DFT results

Calculations on Mg2CrNi5B2 [P4/mbm] with GGA-PBE yield a unit-cell parameter a of 8.742 angstrom and a cell parameter along the c axis of 2.930 angstrom.

With r²SCAN, we obtain for KAu3S2 [C2/m] (+2.25% uniaxial strain along [001]) a unit-cell parameter a of 17.85 angstrom, a b-axis lattice constant of 4.414 angstrom, a cell parameter along the c axis of 8.915 angstrom, a theoretical density of 7.293 g cm⁻³, a mean nearest-neighbor separation of 2.473 angstrom and a d$_{min}$(S–first shell) of 2.307 angstrom.

Calculations on TaMoS$_{3}$Se [P3m1, trigonal] with PBE+D3(BJ) yield a unit-cell parameter a of 3.259 angstrom, a cell parameter along the c axis of 12.13 angstrom, a theoretical density of 6.726 g cm⁻³, a mean nearest-neighbor separation of 2.455 angstrom, a d$_{min}$(Ta–first shell) of 2.457 angstrom and a largest Ta–ligand distance in the first coordination shell of 2.460 angstrom.

With PBE+U, we obtain for Fe$_{4}$MnO$_{8}$ [C2/m, monoclinic] a unit-cell parameter a of 10.28 angstrom, a b-axis lattice constant of 6.005 angstrom, a cell parameter along the c axis of 6.331 angstrom and a conventional unit-cell parameter β of 125.9 degrees.

Calculations on Nb$_{4}$AsP$_{3}$ [C2, monoclinic] (+1% biaxial strain parallel to (001)) with GGA-PBE yield a unit-cell parameter a of 4.824 angstrom, a b-axis lattice constant of 11.61 angstrom, a cell parameter along the c axis of 4.757 angstrom, a theoretical density of 6.724 g cm⁻³, a mean nearest-neighbor separation of 2.553 angstrom and a d$_{min}$(Nb–first shell) of 2.541 angstrom.

With r2SCAN+D3(BJ), we obtain for WMoS$_{2}$Se$_{2}$ [Pm, monoclinic] (+1.5% biaxial strain parallel to (001)) a unit-cell parameter a of 5.692 angstrom, a b-axis lattice constant of 3.286 angstrom, a cell parameter along the c axis of 6.559 angstrom, a theoretical density of 7.098 g cm⁻³, a mean nearest-neighbor separation of 2.455 angstrom and a d$_{min}$(W–first shell) of 2.410 angstrom.

Calculations on Pd$_{2}$Ni$_{6}$GeSi$_{7}$ [Pm, monoclinic] (uniaxially strained by -0.75% along [010]) with GGA-PBEsol yield a unit-cell parameter a of 7.762 angstrom, a b-axis lattice constant of 3.359 angstrom, a cell parameter along the c axis of 7.806 angstrom, a theoretical density of 6.831 g cm⁻³, a mean nearest-neighbor separation of 2.305 angstrom and a d$_{min}$(Ni–first shell) of 2.239 angstrom.

When SrMgF4 (Cmcm) is measured, the density is 3.9 g/cm³ (X-ray density, X-ray powder diffraction). Calculations on strontium magnesium fluoride (SrMgF$_{4}$) [P4/mmm, tetragonal] with GGA-PBE yield a unit-cell parameter a of 3.811 angstrom, a cell parameter along the c axis of 5.591 angstrom, a theoretical density of 3.843 g cm⁻³ and a mean nearest-neighbor separation of 2.304 angstrom.